Calculated properties

Formula & Space group & System & Theory & α²F-weighted log-average phonon energy from r2SCAN, including any correction for SOC [meV] & Clean-limit London penetration depth (r2SCAN, with any spin-orbit correction) [nm] & r2SCAN superconducting coherence length in the clean limit, including any spin-orbit correction [nm] & Superconducting gap variation across the Fermi surface (r2SCAN, SOC-corrected where applicable) [%] & r2SCAN λ⟨ω²⟩ with spin-orbit correction where applied [meV²] \\
\hline
Nb$_3$B$_2$C$_2$ & R$\bar{3}$m & spin-orbit: if heavy & DFT-r2SCAN & 29.1 & 46 & 126 & 48 & 997 \\
Sc$_3$Zr$_2$Mo$_4$C$_9$ & R$\bar{3}$m & spin-orbit: if heavy & DFT-r2SCAN & 26.3 & 86 & 7 & 48 & 1883 \\